First-principles data

compound	symmetry	case	method	remark	result
m-HfO₂	-	W in an interstitial position, net spin 0 μB at charge +6 and 1 μB at charge +5	HSE	an unsure charge correction; such values missed their lab check	energy released on relaxing charge state +6 from the equilibrium geometry of charge state +5 to its own 0.92 eV; Huang–Rhys factor S for relaxation in charge state +6 from the geometry of charge state +5 23; 1D effective phonon energy ħΩ, charge +6, +6/+5 CCD 32 meV; energy released on relaxing charge state +5 from the equilibrium geometry of charge state +6 to its own 0.96 eV; Huang–Rhys factor S for relaxation in charge state +5 from the geometry of charge state +6 24; 1D effective phonon energy ħΩ, charge +5, +6/+5 CCD 33 meV
hafnium zirconium oxide HfZrO₄	Pc	C substitutional on O, on the O site with 2 Hf + 2 Zr neighbours at a mean 2.19 Å, net spin 0 μB at charge +2 and 1 μB at charge +1, in a metastable form at charge +1	DD-r2SCAN	it has rearranged away from the named sites; one charge is never the lowest (negative U); such values missed their lab check	energy released on relaxing charge state +2 from the equilibrium geometry of charge state +1 to its own 1.13 eV; Huang–Rhys factor S for relaxation in charge state +2 from the geometry of charge state +1 37; 1D effective phonon energy ħΩ, charge +2, +2/+1 CCD 25 meV; energy released on relaxing charge state +1 from the equilibrium geometry of charge state +2 to its own 1.06 eV; Huang–Rhys factor S for relaxation in charge state +1 from the geometry of charge state +2 33; 1D effective phonon energy ħΩ, charge +1, +2/+1 CCD 26 meV
wurtzite GaN	P63mc	B on Ga's site next to a vacancy of N, net spin 1 μB at charge +2 and 0 μB at charge +1, in a metastable form at charge +1	HSE	one charge is never the lowest (negative U); such values missed their lab check	energy released on relaxing charge state +2 from the equilibrium geometry of charge state +1 to its own 0.92 eV; Huang–Rhys factor S for relaxation in charge state +2 from the geometry of charge state +1 39; 1D effective phonon energy ħΩ, charge +2, +2/+1 CCD 21 meV; energy released on relaxing charge state +1 from the equilibrium geometry of charge state +2 to its own 1.03 eV; Huang–Rhys factor S for relaxation in charge state +1 from the geometry of charge state +2 38; 1D effective phonon energy ħΩ, charge +1, +2/+1 CCD 25 meV
HfSiO4	I41/amd	vanadium (V, which isn't a vacancy) on Hf's site, net spin 2 μB at charge -1 and 3 μB at charge -2	r²SCAN	such values missed their lab check	energy released on relaxing charge state -1 from the equilibrium geometry of charge state -2 to its own 1.11 eV; Huang–Rhys factor S for relaxation in charge state -1 from the geometry of charge state -2 24; 1D effective phonon energy ħΩ, charge -1, -1/-2 CCD 38 meV; energy released on relaxing charge state -2 from the equilibrium geometry of charge state -1 to its own 1.21 eV; Huang–Rhys factor S for relaxation in charge state -2 from the geometry of charge state -1 29; 1D effective phonon energy ħΩ, charge -2, -1/-2 CCD 35 meV
sapphire (Al₂O₃)	-	vacancy–vacancy defect pair (V(O)–V(O)), net spin 1 μB at charge +1 and 0 μB at charge 0	r²SCAN	such values missed their lab check	energy released on relaxing charge state +1 from the equilibrium geometry of charge state 0 to its own 1.17 eV; Huang–Rhys factor S for relaxation in charge state +1 from the geometry of charge state 0 18; 1D effective phonon energy ħΩ, charge +1, +1/0 CCD 53 meV; energy released on relaxing charge state 0 from the equilibrium geometry of charge state +1 to its own 1.15 eV; Huang–Rhys factor S for relaxation in charge state 0 from the geometry of charge state +1 18; 1D effective phonon energy ħΩ, charge 0, +1/0 CCD 52 meV
rutile TiO₂	-	Pt substitutional on Ti, net spin 0 μB at charge 0 and 1 μB at charge -1	r²SCAN	depends on the cell's size; from an extrapolated curve; such values missed their lab check	energy released on relaxing charge state -1 from the equilibrium geometry of charge state 0 to its own 0.42 eV; Huang–Rhys factor S for relaxation in charge state -1 from the geometry of charge state 0 7.9
cubic Y₂O₃	Ia3̄	Ti substitutional on Y, on the Y site with 6 O neighbours at a mean 2.28 Å, net spin 1 μB at charge +2 and 0 μB at charge +1, in a metastable form at charge +1	HISS	from an extrapolated curve; such values missed their lab check	energy released on relaxing charge state +2 from the equilibrium geometry of charge state +1 to its own 1.63 eV; Huang–Rhys factor S for relaxation in charge state +2 from the geometry of charge state +1 47
baddeleyite (ZrO₂)	-	Cd substitutional on Zr, net spin 0 μB at charge 0 and 1 μB at charge -1	HISS	a lower electronic state was found; one charge is never the lowest (negative U); from an extrapolated curve; such values missed their lab check	energy released on relaxing charge state -1 from the equilibrium geometry of charge state 0 to its own 4.62 eV
ZB GaAs	-	As–vacancy defect pair (As(Ga)–V(Ga)), net spin 0 μB at charge -1 and 1 μB at charge -2	r²SCAN	such values missed their lab check	energy released on relaxing charge state -1 from the equilibrium geometry of charge state -2 to its own 0.14 eV; Huang–Rhys factor S for relaxation in charge state -1 from the geometry of charge state -2 8.5; 1D effective phonon energy ħΩ, charge -1, -1/-2 CCD 16 meV; energy released on relaxing charge state -2 from the equilibrium geometry of charge state -1 to its own 0.14 eV; Huang–Rhys factor S for relaxation in charge state -2 from the geometry of charge state -1 8.4; 1D effective phonon energy ħΩ, charge -2, -1/-2 CCD 15 meV
diamond cubic Si	-	Bi–Bi defect pair (Bi(Si)–Bi(Si)), net spin 1 μB at charge +1 and 0 μB at charge 0	r²SCAN	one charge is never the lowest (negative U); it has rearranged away from the named sites; the pair isn't bound at some charges; from an extrapolated curve; such values missed their lab check	energy released on relaxing charge state 0 from the equilibrium geometry of charge state +1 to its own 0.14 eV
zinc-blende BN	-	Fe substitutional on B, net spin 5 μB at charge 0 and 4 μB at charge -1	r²SCAN	such values missed their lab check	energy released on relaxing charge state 0 from the equilibrium geometry of charge state -1 to its own 0.37 eV; Huang–Rhys factor S for relaxation in charge state 0 from the geometry of charge state -1 2.7; 1D effective phonon energy ħΩ, charge 0, 0/-1 CCD 123 meV; energy released on relaxing charge state -1 from the equilibrium geometry of charge state 0 to its own 0.37 eV; Huang–Rhys factor S for relaxation in charge state -1 from the geometry of charge state 0 2.7; 1D effective phonon energy ħΩ, charge -1, 0/-1 CCD 126 meV
beta-Si₃N₄	P6₃/m	Al–C defect pair (Al(Si)–C(Si)), net spin 1 μB at charge -2 and 0 μB at charge -3	HISS	the pair isn't bound at some charges; such values missed their lab check	energy released on relaxing charge state -2 from the equilibrium geometry of charge state -3 to its own 2.08 eV; Huang–Rhys factor S for relaxation in charge state -2 from the geometry of charge state -3 39; 1D effective phonon energy ħΩ, charge -2, -2/-3 CCD 51 meV; energy released on relaxing charge state -3 from the equilibrium geometry of charge state -2 to its own 1.97 eV; Huang–Rhys factor S for relaxation in charge state -3 from the geometry of charge state -2 22; 1D effective phonon energy ħΩ, charge -3, -2/-3 CCD 85 meV
α-quartz SiO₂	-	P–H defect pair (P(Si)–Hᵢ), net spin 1 μB at charge +1 and 0 μB at charge 0, in a metastable form at charge +1	r²SCAN	one charge is never the lowest (negative U); such values missed their lab check	energy released on relaxing charge state 0 from the equilibrium geometry of charge state +1 to its own 3.81 eV
hexagonal La₂O₃	P3̄m1	Co substitutional on La, net spin 3 μB at charge -1 and 2 μB at charge -2, in a metastable form at charge -1	DD-r2SCAN	it has rearranged away from the named sites; from an extrapolated curve; such values missed their lab check	energy released on relaxing charge state -2 from the equilibrium geometry of charge state -1 to its own 1.59 eV
bixbyite In₂O₃	Ia3̄	Rh substitutional on In, on the In site with 6 O neighbours at a mean 2.18 Å, net spin 1 μB at charge +1 and 0 μB at charge 0	r²SCAN	such values missed their lab check	energy released on relaxing charge state +1 from the equilibrium geometry of charge state 0 to its own 0.55 eV; Huang–Rhys factor S for relaxation in charge state +1 from the geometry of charge state 0 10; 1D effective phonon energy ħΩ, charge +1, +1/0 CCD 46 meV; energy released on relaxing charge state 0 from the equilibrium geometry of charge state +1 to its own 0.60 eV; Huang–Rhys factor S for relaxation in charge state 0 from the geometry of charge state +1 11; 1D effective phonon energy ħΩ, charge 0, +1/0 CCD 46 meV
zinc-blende ZnS	F-43m	vacancy of S, net spin 1 μB at charge -1 and 0 μB at charge -2	HISS	such values missed their lab check	energy released on relaxing charge state -1 from the equilibrium geometry of charge state -2 to its own 0.63 eV; Huang–Rhys factor S for relaxation in charge state -1 from the geometry of charge state -2 34; 1D effective phonon energy ħΩ, charge -1, -1/-2 CCD 17 meV; energy released on relaxing charge state -2 from the equilibrium geometry of charge state -1 to its own 0.67 eV; Huang–Rhys factor S for relaxation in charge state -2 from the geometry of charge state -1 31; 1D effective phonon energy ħΩ, charge -2, -1/-2 CCD 20 meV